Calculated properties

When a neutral S vacancy (site 2 of 2) in AuSbS2 in P-1 (32-atom cell) is calculated with HSE06+D3, the calculated maximum bandgap in the neighbourhood of the Fermi energy is 1.958 eV and the calculated HOMO-LUMO energy gap ΔEHL is 1.958 eV. We ran DFT (LDA) on a (110)-cut slab of Y5RuCu4 (thickness ≈ 7 Å, Ag substituted for the outermost Cu) and found that its near-Fermi-level density of states (DOS, window half-width ≈ 0.2 eV) is 0.870 states/eV per atom. When neutral V(In) (site 3 of 4) in trigonal In4Ga2Se5S in P3m1, No. 156 (36-atom cell, chemical potentials of the pure elements) is calculated with DFT (LDA) (remark: doubtful: it includes the strain energy of another functional's geometry), the defect formation enthalpy ΔHf is 2.7 eV. When orthorhombic Ta2NbW3Mo6 in Immm, No. 71 is calculated with DFT (r2SCAN), the near-Fermi-level density of states (DOS, window half-width ≈ 0.4 eV) is 0.457 states/eV per atom. We ran DFT (LDA) on a neutral F vacancy (next to 1 Mg and 1 Mn) in MgMn2P2O8F2 in P1 (30-atom cell) and found that its total spin magnetic moment of the cell is 17 μ_B and its maximum atom-resolved spin moment is 4.436 μ_B. We ran DFT (PBEsol) on a tetragonal Ti4Ru5Sn(110) slab in P4/mmm, No. 123 (4.3 Å thick film) and found that its near-Fermi-level density of states (DOS, window half-width ≈ 0.2 eV) is 0.994 states/eV per atom. We ran DFT (r2SCAN) on Ag(Rh) in rhombohedral Sc4RhNi2Zn in R-3m, No. 166 (sublattice concentration 1/4) and found that its unit-cell parameter a is 4.558 Å, its lattice constant c is 22.37 Å, its mean distance between the dopant and its 8 nearest neighbours is 2.835 Å and its change in average atomic volume is 1.212 %. We ran TM on Al(Sn) (6-fold site) in orthorhombic CuCo2Sn2 in Pmma, No. 51 (dopant: Al, 12.5%) and found that its near-Fermi-level density of states (DOS, window half-width ≈ 0.4 eV) is 0.647 states/eV per atom, its spin polarization near EF is -9.67 %, its total spin magnetic moment of the cell is 2.998 μ_B and its maximum atom-resolved spin moment is 0.560 μ_B. We ran hybrid DFT (HSE06) on a tetragonal CaTi2Ga4(100) slab in I4/mmm, No. 139 (3.4 Å thick film) (remark: doubtful: it includes the strain energy of another functional's geometry) and found that its γ_surf is 1.6 J/m². We ran DFT (PBEsol) on neutral V(Co) (site 1 of 5) in orthorhombic LaZrCo10 in Pmmm, No. 47 (supercell of 24 atoms) and found that its mean outward NN displacement Δr around the defect is -0.086 Å and its greatest distance moved by any host atom is 0.098 Å. We ran DFT (r2SCAN) on Hg(Ga) in orthorhombic Mg3Ga in Pmmn, No. 59 (sublattice concentration 1/8) and found that its near-Fermi-level density of states (DOS, window half-width ≈ 0.4 eV) is 0.347 states/eV per atom. We ran DFT (r2SCAN) on Cu(Pt) (next to 2 Mo, 6 Ni and 4 Pt) in orthorhombic MoPt6Ni5 in Cmmm, No. 65 (sublattice concentration 1/18) (remark: doubtful) and found that its total spin magnetic moment of the cell is 11.55 μ_B. We ran DFT (r2SCAN) on neutral V(Ca) in tetragonal BaCaCuBiO5 in P4mm, No. 99 (supercell of 36 atoms) (remark: doubtful) and found that its spin polarization near EF is -14.79 %, its total spin magnetic moment of the cell is 1.372 μ_B and its maximum atom-resolved spin moment is 0.239 μ_B. We ran r2SCAN+rVV10 on a monoclinic LiCrGe2O6(010) slab in C2/c, No. 15 (8.5 Å thick film) and found that its conduction band minimum below the vacuum level is 4.0 eV. We ran DFT (PBEsol) on a (110) film of YPdNiIn (about 9 Å thick, with Sn for the outermost In) and found that its near-Fermi-level density of states (DOS, window half-width ≈ 0.2 eV) is 0.632 states/eV per atom. We ran DFT (PBEsol) on S(Se) (next to 3 Cr and 1 Mn) in rhombohedral Mn2Cr3AlSe8 in R-3m, No. 166 (sublattice concentration 1/16) and found that its total spin magnetic moment of the cell is 38 μ_B and its maximum atom-resolved spin moment is 4.113 μ_B.